## BaLaH5 (space group C2/c)
r²SCAN results
E_form: -0.6 eV/atom

## HfZr₂N₄ (space group Cm)
r²SCAN results
highest Γ-point phonon frequency of the simulation cell: 745.6 cm⁻¹
mixing enthalpy with respect to C2/m Hf₃N₄ and C2/m Zr₃N₄: 2.313 meV per atom

## Ti₃Bi (space group P6₃/mmc)
HSE results
E_form: -0.1 eV/atom

## SrCu₂SiS₄ (space group I4̄2m), +2.4% biaxial strain in the (001) plane
GGA-PBEsol results
remark: doubtful
mean clamped-ion dielectric constant: 7.570
long-wavelength refractive index n∞ averaged over polarisation directions: 2.751

## RbLiCdSe₂ (space group I4̄m2)
GGA-PBEsol results
highest Γ-point phonon frequency of the simulation cell: 336.5 cm⁻¹

## Be₂CdZn₂S₅ (space group R3m), at 16 GPa
GGA-PBEsol results
lowest zone-center optical phonon frequency (negative if imaginary): 22.66 cm⁻¹
mean clamped-ion dielectric constant: 6.199
long-wavelength refractive index n∞ averaged over polarisation directions: 2.490
ne − no: 0.125

## Rb₂SBr₆ (space group Fm3̄m)
GGA-PBEsol results
remark: without LO-TO splitting
top zone-centre optical mode: 312 cm⁻¹

## NbPt2S5Se (space group P3m1)
r2SCAN+D3(BJ) results
lowest zone-center optical phonon frequency (negative if imaginary): 27.59 cm⁻¹

## GeSi₅ (space group C2/m)
GGA-PBEsol results
lowest zone-center optical phonon frequency (negative if imaginary): 81.98 cm⁻¹

## PbZnSSe (space group P63mc), at 2 GPa
rVV10 results
cell volume per atom: 25 Å³/atom

## MoAlSi (space group P3₂12)
r²SCAN results
E_form: -0.4 eV/atom

## TiFe₂Sn (space group Fm3̄m), on the lattice of TiRu2Sn
r²SCAN results
remark: doubtful
average DOS within approximately ±0.2 eV of the Fermi level: 1.132 states/eV per atom
Fermi velocity averaged over the Fermi surface: 1.852 10⁵ m/s
DOS spin polarization near EF: -67.34 %
largest local spin magnetic moment μ_spin: 2.636 μB